Si [Fd-3m], Nb on Si's site at the perfect 60° dislocation, Burgers vector 1/2⟨110⟩, line along ⟨110⟩, glide plane (111), core structure: glide set, with a 5/7 ring and its core atoms paired along the line, one defect per 15.4 Å of line by r2SCAN (remark: this method missed its lab check; the clean dislocation would itself be charged) → defect–dislocation interaction energy at E_F = E_g/2 above the VBM, attraction counted as positive, charge +1 at the core and 0 in bulk 1.71 eV